Computed values

With DD-PBE0, we obtain for a-InGaZnO4 with interstitial O (peroxide configuration when the defect charge is 0, one O coordinated by Zn (1.94 Å) and In (2.19 Å), the other by three In (2.16, 2.20, 2.30 Å)) (remark: a learned potential made the glass; not checked against measurements, and a related check on crystals missed; one site in one model) a (0/2-) charge transition level below the CBM of 1.13 eV and a (0/2-) charge transition level above the VBM of 2.40 eV.